[r²SCAN+rVV10] HgCd2Se2S in Cmc21: density = 6.21 g/cc, formation energy with respect to competing phases = 29 meV atom⁻¹, cohesive energy Ec = 2.54 eV/atom
[DFT (r2SCAN)] Ca2LaZn2Si2O8(AsO4) in I41/acd: density = 4.75 g/cc, formation energy with respect to competing phases = 56 meV atom⁻¹, cohesive energy Ec = 5.56 eV/atom
[r²SCAN+rVV10] InTh5Te4 in P2/m, monoclinic: density = 10.37 g/cc, formation energy with respect to competing phases = 31 meV atom⁻¹, cohesive energy Ec = 5.46 eV/atom, N(EF) = 0.62 per eV per atom
[DFT (r2SCAN)] Mg7Zn5O12 in P4/mmm, tetragonal: density = 5.03 g/cc, formation energy with respect to competing phases = 40 meV atom⁻¹, cohesive energy Ec = 4.60 eV/atom
[r²SCAN+rVV10] Li3ThSnAs3 in R-3m, rhombohedral: density = 5.61 g/cc, cohesive energy Ec = 3.89 eV/atom
[DFT (r2SCAN)] cubic antiperovskite La3AlN: density = 5.73 g/cc, formation energy with respect to competing phases = -65 meV atom⁻¹, cohesive energy Ec = 4.92 eV/atom, N(EF) = 0.46 per eV per atom
[DFT (r2SCAN)] Cd2Ti4N3 in R-3m, rhombohedral: density = 6.66 g/cc, formation energy with respect to competing phases = 7 meV atom⁻¹, cohesive energy Ec = 5.29 eV/atom, N(EF) = 0.44 per eV per atom
[DFT (r2SCAN)] wurtzite-derived Zn2PN3: density = 5.40 g/cc, formation energy with respect to competing phases = -202 meV atom⁻¹, cohesive energy Ec = 3.98 eV/atom
[r²SCAN+rVV10] CuZnBeAlTe4 in I-4: density = 5.38 g/cc, formation energy with respect to competing phases = 6 meV atom⁻¹, cohesive energy Ec = 3.37 eV/atom
[r²SCAN+rVV10] Y2CdSe4 in Cmc2_1, orthorhombic: density = 5.68 g/cc, formation energy with respect to competing phases = 35 meV atom⁻¹, cohesive energy Ec = 4.71 eV/atom
[DFT (r2SCAN)] TiNiGe in Pnma: density = 7.24 g/cc, formation energy with respect to competing phases = 48 meV atom⁻¹, cohesive energy Ec = 5.11 eV/atom, N(EF) = 0.12 per eV per atom [measured: density 7.11 g/cm³ (NiTiSi type, 293 K, X-ray density, X-ray diffraction)]
[DFT (r2SCAN)] KVN2 in R3, rhombohedral: density = 2.80 g/cc, formation energy with respect to competing phases = 117 meV atom⁻¹, cohesive energy Ec = 4.61 eV/atom